gas-phase dissociative ionization e⁻ + Ru(allyl)Cl(CO)2 → Ru(allyl)(CO)2 + Cl⁺ + 2 e⁻ | PBE0-D3(BJ)//ωB97X-D3(BJ) (remark: not checked against measurements) | thermochemical threshold Eth(0 K): 16.00 eV
OH-terminated α-cristobalite SiO2(101) bearing 4.9 single Si–OH groups per square nanometer, O atom (in C2HO3Ru; bonded to H and Ru; accepting an H bond from O) of the adsorbed product of the step O-Ru(C5H5)(CO)2* + H2O → O-Ru(OH)(CO)2* + CpH (earlier: RuCpEt(CO)2 binds at O-H and loses Et as C2H6), adsorption density 0.61 nm⁻² | PBEsol ΔSCF on r²SCAN+rVV10 geometries (remark: not checked against measurements; the product may have lower forms) | ΔBE(O 1s) vs. gas-phase H2O (reference O bonded to 2 H): -2.07 eV
amorphous TiO2 with 4.1 OH per nm², reaction O-H* + Hf(NMe2)4 → O-Hf(NMe2)3* + HNMe2 (Hf(NMe2)4 = tetrakis(dimethylamido)hafnium) at a full inhibitor layer of pyridine (bound by pyridine + H* → C5H6N*; 1.4 per nm²), less one molecule per cell,, 1.46 nm² cell, gas at 10 Pa | transition-state theory on r²SCAN+rVV10 (remark: not checked against measurements; from a constrained structure, not a true saddle; one patch of a glass that a learned potential made; with estimated vibrations) | log10 of the site-normalized net reaction rate in s⁻¹ at 150 °C, with competing channels neglected: 4.1 | log10 of the site-normalized net reaction rate in s⁻¹ at 250 °C, with competing channels neglected: 4.1 | log10 of the site-normalized net reaction rate in s⁻¹ at 350 °C, with competing channels neglected: 4.0
SnO2 (P42/mnm) doped on the Sn site at an atomic ratio Sb/(Sb + Sn) = 3.12% (8.6×10²⁰ cm⁻³), host at its undoped r2SCAN lattice constants, with an ordered array of neutral impurities | DFT (r2SCAN) (remark: not checked against measurements) | mean linear eigenstrain of the cell: 0.140 % | Δc/c upon cell relaxation: 0.185 % | relative linear expansion perpendicular to c expected on cell optimization: 0.117 % | dopant lattice expansion coefficient β = (Δa/a)/N: 1.62 Å3 | calculated strain-induced band-gap shift (dopant lattice strain only): -0.050 eV
SrPtGe3 in I4mm, No. 107, crystal structure from r2SCAN | r²SCAN + Boltzmann transport with a constant mean free path (remark: not checked against measurements) | three-axis average of the transverse orbital MR at a field-mean free path product of 100 T nm: 1.6 % | three-axis average of the transverse orbital MR at a field-mean free path product of 1000 T nm: 39 % | orbital LMR at B × MFP = 100 T nm (mean of three axes): 0.65 % | orbital LMR at B × MFP = 1000 T nm (mean of three axes): 13 %
gas-phase bond fission of BCl2 yielding BCl + Cl | PBE0-D3(BJ)//ωB97X-D3(BJ) (remark: not checked against measurements) | bond dissociation energy D_0: 3.77 eV
amorphous mixed oxide of indium, gallium and zinc in the atomic proportions 10:1:1, In atom (bonded to 5 O; 3.85 Å from the defect) at an O vacancy holding one H (charge +1; as H on metal; the missing O was bonded to 3 In and 1 Zn; nearest metals In at 2.1 Å, In at 2.2 Å, Zn at 2.4 Å, In at 2.8 Å and In at 3.4 Å) | DFT (r2SCAN) (remark: not checked against measurements; a learned potential made the glass; without the cell's charged background, about 0.2 eV higher per unit of positive charge; with the core hole its sign may differ) | In 1s XPS binding energy shift (initial-state approximation) referenced to the mean of all In sites in the defect-free film: 0.07 eV | initial-state indium 1s core-electron binding energy minus that of the same atom without the defect: 0.15 eV
gaseous SiI4, 10 Pa in 100 Pa of N2 | unimolecular rate theory on ωB97M(2)//PBE0-D3(BJ) (remark: the same calculation in ωB97M-V missed its lab check on main-group rates) | log10(k_max / s⁻¹) for total one-step unimolecular decomposition at 100 °C, with k_max an upper bound: -21.7 | log10(k_max / s⁻¹) for total one-step unimolecular decomposition at 200 °C, with k_max an upper bound: -14.2 | log10(k_max / s⁻¹) for total one-step unimolecular decomposition at 300 °C, with k_max an upper bound: -9.4 | log10(k_max / s⁻¹) for total one-step unimolecular decomposition at 400 °C, with k_max an upper bound: -6.2 | T(k_tot,upper = 0.01 s⁻¹) for one-step unimolecular decomposition: 605 °C
pristine W(110), tetrakis(dimethylamido)zirconium adsorbed on a full inhibitor layer of aniline (bound by aniline → C6H6N* + ½ H2; 2.0 per nm²), less one molecule per cell,, cell footprint 1.48 nm², gas pressure set to 10 Pa | transition-state theory on r²SCAN+rVV10 (remark: not checked against measurements; with estimated vibrations) | log10(θ) at adsorption-desorption equilibrium for the intact molecule, 250 °C, reactions ignored: 0.0
pristine Ru(0001), tricarbonyl(2,3-dimethylbutadiene)ruthenium adsorbed on a full inhibitor layer of butanal (bound by butanal → C4H7O* + ½ H2; 3.8 per nm²), A = 1.57 nm² per cell | rev-vdW-DF2//r²SCAN+rVV10 (remark: not checked against measurements) | adsorption energy of the intact molecule, negative when bound: -0.50 eV
clean Ru(0001) compared with amorphous SiO2 with an OH density of 4.1 nm⁻², initial uptake of tricarbonyl(trimethylenemethane)ruthenium after the inhibitor 2,2,6,6-tetramethyl-3,5-heptanedione (enol) (100 Pa; a layer with a one-molecule gap in each cell wherever it stays), precursor pressure of 10 Pa | transition-state theory on optB88-vdW//r²SCAN+rVV10 (no better than guessing on published processes) (remark: r2SCAN+rVV10 missed its lab check on sticking probabilities; first steps on ideal surfaces, not a film's selectivity; one patch of a glass that a learned potential made; the reference surface relaxed to a lower form; the slab has a lower form; this approach missed its lab check on selectivity; uptake on Ru(0001) is rough; uptake on SiO2 may be too low) | log10 of the relative uptake rate on Ru(0001) versus SiO2 at 150 °C: 4.6
amorphous Ta2O5 with 4.7 OH/nm², band of the bend of OH bonded to two Ta (the higher in wavenumber of 2 such; one mode per cell), in-plane cell area of 1.3 nm² | DFT (PBEsol) (remark: not checked against measurements; one small patch, and a learned potential made the glass; rough, from few k-points) | integrated IR absorption intensity per cell, summed over both in-plane polarisations: 330 km/mol
hydroxylated alpha-Al2O3 (0001) carrying 15.3 × 10¹⁴ bridging OH/cm², band of the O-H stretch of weakly hydrogen-bonded OH bonded to two Al (3 modes per cell) at the reacting site after the step O-H* + MoCl5 → O-MoCl4* + HCl, in-plane cell area of 1.4 nm² | r²SCAN+rVV10 (remark: such values missed their lab check in r2SCAN+rVV10; the product may have lower forms) | intensity-weighted average harmonic wavenumber: 3729 1/cm | harmonic frequency with H replaced by D: 2716 1/cm
gas-phase protolysis Ni(CH2CHCH2)Cp + HCl → NiCpCl + CH3CHCH2 | PBE0-D3(BJ)//ωB97X-D3(BJ) (remark: the same calculation in ωB97M-V missed its lab check on activation energies; a lower saddle may exist) | H(TS) − H(separated reactants) at 298 K on the singlet (S = 0) surface: 69.5 kJ/mol
one Kr atom on free-standing monolayer h-BN with a six-atom hole (one ring) whose 6 rim atoms each carry one H, physisorbed | HSE06-D3(BJ) on r²SCAN+rVV10 geometries | calculated gap between the highest occupied and lowest unoccupied states at Γ for a sheet supercell of 72 atoms: 5.67 eV
W2CoB2 in Immm, r2SCAN structure, axes a < b < c | r²SCAN+SOC | G/A (ballistic) across (001): 0.539 ×10¹⁵ S/m² | G/A (ballistic) across (100): 0.695 ×10¹⁵ S/m² | G/A (ballistic) across (010): 0.790 ×10¹⁵ S/m² | G/A (ballistic) across (110): 0.718 ×10¹⁵ S/m² | G/A (ballistic) across (101): 0.673 ×10¹⁵ S/m² | G/A (ballistic) across (011): 0.729 ×10¹⁵ S/m²
In4AsP3 in P-43m, interstitial Zn, an ordered alloy | r²SCAN+rVV10 with HSE06 band edges (remark: a lower state may be missing; a further charge may be stable) | maximum stable charge state, q_max: 2 e | minimum stable charge state: 0.00 e
the Σ37 (610)[001] symmetric tilt grain boundary in rock-salt MgO | hybrid DFT (HSE06) (remark: not checked against measurements) | separation work: 0.92 J/m2
bare Cu(111), inhibitor layer of methanethiol (bound by MeSH → CH3S* + ½ H2), 1.48 nm² cell | rev-vdW-DF2//r²SCAN+rVV10 (remark: r2SCAN+rVV10 missed its lab check on layers' densities and losses) | ΔE_rxn per added molecule, 0 → 0.7 nm⁻²: -0.99 eV | ΔE_rxn per added molecule, 0.7 → 1.3 nm⁻²: -1.04 eV | ΔE_rxn per added molecule, 1.3 → 2 nm⁻²: -1.08 eV | ΔE_rxn per added molecule, 2 → 2.7 nm⁻²: -1.00 eV | ΔE_rxn per added molecule, 2.7 → 3.4 nm⁻²: -1.04 eV | ΔE_rxn per added molecule, 3.4 → 4 nm⁻²: -1.02 eV
bare (001) surface of the monoclinic polymorph of WO3, ordered monolayer of the sulfonic acid C10H5F17O3S (R-SO3H → RSO3* + H*, R = 1H,1H,2H,2H-perfluorodecyl, H* on a surface anion), molecules packed at 1.84 per nm², 1 to a cell | r²SCAN+rVV10 on rev-vdW-DF2 geometries (remark: not checked against measurements; protons moved, so the layer isn't quite the equation's product) | grafting energy per molecule from the vapour onto the ungrafted surface (favourable when negative): -2.24 eV
SiMe3Cl adsorbed on amorphous InGaZnO4 with 6.9 OH per nm², coverage 0.86 per nm², intact | r²SCAN+rVV10 (remark: partly dissociated, with a bond stretched by over 18%; one small patch, and a learned potential made the glass; the surface is metastable, as it has a lower form; at best metastable, as a reacted form is lower in r2SCAN+rVV10) | net charge of the adsorbed species by Bader partitioning: 0.07 e | vacuum level shift ΔE_vac due to adsorption: 0.47 eV
gas-phase ion-pair formation e⁻ + SiF2(NMe2) → SiF2⁻ + NMe2⁺ + e⁻ | ωB97M-V//ωB97X-D3(BJ) (remark: not checked against measurements; a ground state's spin is unsure; the ion is taken intact, though it has a lower isomer) | thermochemical threshold Eth(0 K): 10.48 eV
cleavage of the Si–C bond in SiF3-CH(SiH3)2 (model cluster for SiC or SiCO) by aqueous HF2⁻, microsolvated by 3 extra waters, 1 mol/L etchant, associative route | ωB97M-V/SMD//B3LYP-D4 (remark: this method missed its lab check) | relative free energy of the product complex (PC) at 25 °C, with the sum of the isolated reactants set to zero: -119.2 kJ/mol
an O vacancy with added H near the interface of amorphous Al2O3 on amorphous SiO2, 1.2 Å into the amorphous Al2O3 from interface 1 | HISS (remark: one site in one model; a metastable level in HSE06; the passivant doesn't stay bonded at the defect; includes a wider rearrangement of the stack; its depth differs with its charge; the same calculation in HSE06 missed its lab check) | defect level (+3/+2) above EV of a-Al2O3: 4.37 eV